Calculated properties

PBEsol on r2SCAN+rVV10 geometries run on Pca21 ZrO2(001) capacitor with VO2-terminated SrVO3(001) electrodes under short-circuit boundary conditions, film 8 cation planes thick, SrVO3 (cubic perovskite) strained to fit the film, abrupt monodomain interfaces, cubic-fluorite reference for polarization (remark: the same calculation in HSE06 missed its lab check; the electrode is strained by up to 6.3%; an electrode reconstructed; sensitive to spin) finished: electron barrier (interface that the polarization points away from) = 0.94 eV, hole barrier (interface that the polarization points toward) = 1.56 eV
PBEsol ΔSCF on r2SCAN+rVV10 geometries run on amorphous SiO2 with 4.1 OH groups/nm², surface O atom (bonded to Si, and to Ta of the adsorbate; accepting an H bond from O; 0.2 Å below the adsorbate-free surface's top heavy atom; one of 2 alike) beside the adsorbed product of the step O-H* + O-Ta(NMe2)4* → (O)2Ta(NMe2)3* + HNMe2 (earlier: Ta(NMe2)5 binds at O-H and loses NMe2 as HNMe2), coverage = 0.69/nm2 (remark: its lab check passed, but had no case like this; one small patch, and a learned potential made the glass; the surface is metastable, as it has a lower form; the product may have lower forms) finished: core-level O 1s binding energy (from the vacuum level of the adsorbate-free surface, calibrated to one measured line) = 536.45 eV, core-level O 1s binding-energy shift (relative to the substrate's own line) = -1.71 eV